FeIn₃Al₈Sb₁₂(011) slab (space group P1)
functional: r2SCAN+rVV10
specific surface energy: 0.8 J m-2

Lu₃TaO₇ (space group C222₁), Br at the O position (Br_O)
functional: the study of a defect in HSE06 (in r2SCAN's lattice)
HSE06 donor ionization energy: 1.45 eV
HSE06 defect acceptor level above the VBM: 3.67 eV
deepest defect level from the nearest band edge (HSE06): 1.45 eV

LiAg₃Au₃ (space group P6₃/m)
functional: r2SCAN
modulus of rigidity: 27 GPa
E: 75 GPa

CaY₂S₂F₄(110) slab (space group I4/mmm)
functional: r2SCAN
specific surface energy: 0.8 J m-2

AuRu₁₁O₄₈ (space group P1)
functional: r2SCAN+rVV10
remark: the magnetic order is undecided
magnetic moment per atom: 0.1 μ_B/atom

rhombohedral Sb
functional: r2SCAN
compression modulus: 34 GPa
expt.: bulk modulus = 38.2 GPa (rhombohedral)

Ga₂BiP (space group I4̄2d)
functional: r2SCAN+rVV10
lowest energy change on exchanging the positions of two dissimilar atoms: 1.36 eV

BaNbS₃(303̄1) slab (space group P6₃/mmc)
functional: r2SCAN+rVV10
specific surface energy: 0.6 J m-2

Zr₂RhAu₃(103) slab (space group P4/mmm)
functional: r2SCAN
specific surface energy: 1.2 J m-2

antifluorite Mg₂Si
functional: PBEsol
modulus of rigidity: 47 GPa
E: 110 GPa
expt.: shear modulus = 47.6 GPa (Voigt average from measured stiffnesses), Young's modulus = 120 GPa (antifluorite)

Sc₂O₂S (space group P6₃/mmc)
functional: r2SCAN+D4
E_f: -3.4 eV atom⁻¹
expt.: formation enthalpy = -1828 kJ/mol (hexagonal, 298 K)

La₅Ge₂C₂(001) slab (space group Pnma)
functional: r2SCAN+rVV10
remark: perhaps lowered by a distortion
specific surface energy: 1.0 J m-2